When a neutral Cd interstitial in Cd2SnO4 (space group Pbam) (28-atom cell) is calculated with HSE06 hybrid DFT, the calculated largest eigenvalue gap in the neighborhood of the Fermi level is 1.165 eV and the calculated energy gap between occupied and unoccupied states is 0.000 eV.
We ran HISS on Ba2Cu2SSe2 (space group No. 12) and found that its calculated largest eigenvalue gap in the neighborhood of the Fermi level is 2.320 eV and its calculated energy gap between occupied and unoccupied states is 2.320 eV.
We ran HSE06 hybrid DFT on Si substituting for P in Al5P2Sb3 (space group I-4m2) (1 in 10) and found that its calculated largest eigenvalue gap in the neighborhood of the Fermi level is 1.288 eV and its calculated energy gap between occupied and unoccupied states is 0.000 eV.
When a neutral O monovacancy (V(O)) (site 1 of 3) in Ba2Ta2O7 (space group No. 12) (33-atom cell) is calculated with HSE06 hybrid DFT, the calculated largest eigenvalue gap in the neighborhood of the Fermi level is 4.017 eV and the calculated energy gap between occupied and unoccupied states is 4.017 eV.